Task: estimate the DFT-HSE06 result for the (101̄0) MgTi₂C surface in #194 (13.3 Å film).
Answer: near-Fermi-level density of states (DOS, window half-width ≈ 0.2 eV) 0.482 states/eV per atom

Task: estimate the DFT-HSE06 result for the (010) surface of MnFe5Co2 in Cmm2 (3.9 Å film).
Answer: near-Fermi-level density of states (DOS, window half-width ≈ 0.2 eV) 0.318 states/eV per atom, spin polarization P close to the Fermi level -30.15 % and maximum site-projected spin moment 3.193 μ_B

Task: estimate the DFT-PBEsol result for the (112̄0) SrCa₃Cu₄ surface in #156 (8.3 Å film) (remark: doubtful).
Answer: near-Fermi-level density of states (DOS, window half-width ≈ 0.2 eV) 0.653 states/eV per atom

Q: What does SG4 give for the (112̄0) BaSrCu₂Si₂ surface in #164 (4.1 Å film)?
A: The near-Fermi-level density of states (DOS, window half-width ≈ 0.2 eV) is 0.901 states/eV per atom.

Task: estimate the r2SCAN+SOC result for the (001) TiBi₄ surface in #15 (4.5 Å film).
Answer: near-Fermi-level density of states (DOS, window half-width ≈ 0.2 eV) 0.564 states/eV per atom

Task: estimate the DFT (LDA) result for the (0001) Cu₃In₂ surface in #164 (21.5 Å film) (remark: doubtful).
Answer: near-Fermi-level density of states (DOS, window half-width ≈ 0.2 eV) 0.325 states/eV per atom

Task: estimate the DFT (LDA) result for the (001) Ag₂PO₄ surface in #70 (5.9 Å film).
Answer: near-Fermi-level density of states (DOS, window half-width ≈ 0.2 eV) 0.491 states/eV per atom

Q: What does DFT (LDA) give for the (001) AuAl₈ surface in #139 (4.0 Å film)?
A: The near-Fermi-level density of states (DOS, window half-width ≈ 0.2 eV) is 0.518 states/eV per atom.

Q: What does DFT-HSE06 give for the (010) surface of Ta2Co3Cu3 in Cm (5.4 Å film)?
A: The near-Fermi-level density of states (DOS, window half-width ≈ 0.2 eV) is 0.525 states/eV per atom.

Q: What does DFT-HSE06 give for a (001) film of NiCuTe (about 12 Å thick (on the ordered crystal's own axes), with Fe for the outermost Cu)?
A: The near-Fermi-level density of states (DOS, window half-width ≈ 0.2 eV) is 0.218 states/eV per atom, the spin polarization P close to the Fermi level is 13.94 % and the maximum site-projected spin moment is 3.350 μ_B.

Task: estimate the mBEEF result for Sr₂GaSbP in #11.
Answer: near-Fermi-level density of states (DOS, window half-width ≈ 0.2 eV) 0.384 states/eV per atom

Q: What does SG4 give for a (001) thin film of Ca₂PtAs₂ (about 10 Å thick (on the ordered crystal's own axes), with P for the outermost As)?
A: The near-Fermi-level density of states (DOS, window half-width ≈ 0.2 eV) is 0.575 states/eV per atom.